Calculated properties

Formula & System & Method & Remark & Result \\
\hline
amorphous SiO$_2$ carrying chemisorbed O-Mo(PhEt)(PhEt·H)* (from Mo(PhEt)2 + O-H*, H added to one PhEt), 4.1 OH per nm² & reaction Mo(PhEt)(PhEt·H)* + H2 → MoH(PhEt)(PhEt·H)* + H* (with that H on an atom that held the fragment, and then MoC16H22 leaves to the gas), 1.45 nm² cell & r2SCAN+rVV10 & not checked against measurements; a lower path may exist; an approximate top, which may be no true saddle; one patch of a glass that a learned potential made; the precursor's own reaction is doubtful; the saddle covers only part of the step; the slab has a lower form & activation barrier (from the adsorbed state) 0.97 eV; transition-state energy (relative to the separated reactants) 0.90 eV \\
amorphous Si$_3$N$_4$ with surface densities of 4.3 NH$_2$ and 4.3 NH per nm² & reaction [C2H4S2]H* + Hf(NMe2)4 → [C2H4S2]Hf(NMe2)3* + HNMe2 (Hf(NMe2)4 = tetrakis(dimethylamido)hafnium) at a full inhibitor layer of 1,2-ethanedithiol (bound by ethanedithiol + NH2* → C2H5S2* + NH3; 3.4 per nm²), 1.16 nm² cell & HSE06-D3(BJ)//r2SCAN+rVV10 & not checked against measurements; its edge-sharing tetrahedra may be unusually reactive; one patch of a glass that a learned potential made; the reference layer relaxed to a lower form; the slab has a lower form & reaction energy (from the separated reactants to the adsorbed products) -1.94 eV; reaction energy (from the separated reactants to the separated products) -1.21 eV \\
amorphous HfO$_2$ surface with 6.7 F atoms per nm² & reaction F* + Hf(MeCp)2Me(OMe) → Me* + Hf(MeCp)2F(OMe) (Hf(MeCp)2Me(OMe) = methoxo(methyl)bis(methylcyclopentadienyl)hafnium), 1.19 nm² cell, gas at 10 Pa & transition-state theory on ωB97M-V//r2SCAN+rVV10 & r2SCAN+rVV10 missed its lab check on sticking probabilities; a lower path may exist; one patch of a glass that a learned potential made; the slab has a lower form; with estimated vibrations & log10 of the net rate per site in s⁻¹, ignoring competing reactions (150 °C) -7.0; log10 of the net rate per site in s⁻¹, ignoring competing reactions (250 °C) -2.7; log10 of the net rate per site in s⁻¹, ignoring competing reactions (350 °C) -0.2; log10 of the net rate per site in s⁻¹, ignoring competing reactions (450 °C) -0.1 \\
bare TiN(100) & Mo(CO)6 adsorbed on a full inhibitor layer of benzenethiol (bound by PhSH → C6H5S* + ½ H2; 2.8 per nm²), 1.78 nm² cell, gas at 10 Pa & transition-state theory on optB88-vdW//r2SCAN+rVV10 & not checked against measurements; its electronic state is in doubt; with estimated vibrations & log10 of the equilibrium fractional coverage by the intact molecule, ignoring reactions (250 °C) -7.2 \\
amorphous Al2O3 with 7.2 OH per nm² & MoO2Cl2 adsorbed on a full inhibitor layer of pinacolborane (bound by HBpin + H* → BC6H12O2* + H2; 2.7 per nm²), 1.11 nm² cell & transition-state theory on HSE06-D3(BJ)//r2SCAN+rVV10 & not checked against measurements; one patch of a glass that a learned potential made; the slab has a lower form; with estimated vibrations & Arrhenius activation energy of molecular desorption (400 °C) 0.57 eV; log10 of the rate constant of molecular desorption in s⁻¹ (250 °C) 10.9; log10 of the rate constant of molecular desorption in s⁻¹ (400 °C) 12.2; log10 of the rate constant of molecular desorption in s⁻¹ (550 °C) 12.9 \\
bare Ru(0001) & reaction HfCl4 → HfCl3* + Cl* at a full inhibitor layer of p-toluidine (bound by toluidine → C7H8N* + ½ H2; 1.9 per nm²), 1.57 nm² cell & optB88-vdW//r2SCAN+rVV10 & not checked against measurements; an unconfirmed saddle; the inhibitors move aside, over an unknown barrier; the top may be a constrained point on the way into the layer & transition-state energy (relative to the separated reactants) -1.10 eV; activation barrier (from the adsorbed state) -0.02 eV; shift of the transition-state energy by the inhibitor (inhibited less uninhibited surface, each at its best site) 1.15 eV \\
bare Cu(111) surface & reaction Hf(OiPr)4 → C12H27HfO4* + H* (by C-H scission; Hf(OiPr)4 = tetraisopropoxohafnium) at a full inhibitor layer of acetic acid (bound by AcOH → C2H3O2* + ½ H2; 6.7 per nm²), less one molecule per cell,, 1.48 nm² cell, gas at 10 Pa & transition-state theory on r2SCAN+rVV10 & not checked against measurements; assumes that the H is carried off; the inhibitors move aside, over an unknown barrier; with estimated vibrations & log10 of the net rate per site in s⁻¹, ignoring competing reactions (150 °C) 0.8; log10 of the net rate per site in s⁻¹, ignoring competing reactions (250 °C) -0.1; log10 of the net rate per site in s⁻¹, ignoring competing reactions (350 °C) -0.6 \\
bare Co(0001) surface & reaction C4H7O* + H2O → butanal + OH* at a full inhibitor layer of butanal (bound by butanal → C4H7O* + ½ H2; 6.1 per nm²), 1.47 nm² cell & RPBE//r2SCAN+rVV10 & r2SCAN+rVV10 missed its lab check on layers' densities and losses; a higher saddle may lie on the way & transition-state energy (relative to the separated reactants) 2.25 eV; largest barrier from a minimum on the path itself 0.86 eV \\